## Mo3YO11 [P21]
r2SCAN+U results
remark: the magnetic order is undecided
magnetic moment: 0.07 μB/atom

## Hf3N4 (hafnium(IV) nitride) [P-1]
PBEsol results
magnetic moment: 0.00 μB/atom

## Sr3Sb2O [P-62m]
r2SCAN results
magnetic moment: 0.00 μB/atom

## BiNb [I-4]
r2SCAN results
magnetic moment: 0.00 μB/atom

## 1T-NiLi2O2
r2SCAN+U results
magnetic moment: 0.00 μB/atom

## O3-sodium cobalt oxide
HSE06 results
magnetic moment: 0.00 μB/atom

## InBe2LiTe4 [I-4]
HSE06 results
magnetic moment: 0.00 μB/atom

## MoMg2B4 [R-3m]
LDA results
magnetic moment: 0.00 μB/atom

## Sn3Ni4Sb9 [Cm]
r2SCAN results
magnetic moment: 0.00 μB/atom

## BeWO4 (beryllium tungstate) [P6422]
HSE06 results
magnetic moment: 0.00 μB/atom

## NbTa2CoBa4O12 [R-3m]
r2SCAN results
remark: the magnetic order is undecided
magnetic moment: 0.15 μB/atom

## Pt2Nd3 [R-3]
r2SCAN results
remark: 4f moments left out
magnetic moment: 0.00 μB/atom

## As23Te2S24Br23 [P1]
HSE06+D3 results
magnetic moment: 0.00 μB/atom

## ZnLa2O4 [P42/ncm]
r2SCAN+U results
magnetic moment: 0.00 μB/atom

## Bi3O2S2I [I4mm]
r2SCAN+D4 results
magnetic moment: 0.00 μB/atom

## TiAl2S4 [P-3m1]
r2SCAN+rVV10 results
remark: the magnetic order is undecided
magnetic moment: 0.00 μB/atom

## GaFe2 [Pnma]
r2SCAN results
magnetic moment: 1.70 μB/atom

## Al5ZnZr8 [Cmmm]
r2SCAN results
magnetic moment: 0.00 μB/atom

## NbNaN2 [Pna21]
r2SCAN results
magnetic moment: 0.00 μB/atom

## Zn3Ga6Ge3As4P8 [C2]
r2SCAN results
magnetic moment: 0.00 μB/atom

## CuW2 [I4/mcm]
r2SCAN results
magnetic moment: 0.00 μB/atom

## CdLi2SiS4 [C2]
r2SCAN results
magnetic moment: 0.00 μB/atom

## Ag2CrS2F [P-3m1]
r2SCAN results
remark: the magnetic order is undecided
magnetic moment: 0.00 μB/atom

## GaCaSrPN4 [I-4]
HSE06 results
magnetic moment: 0.00 μB/atom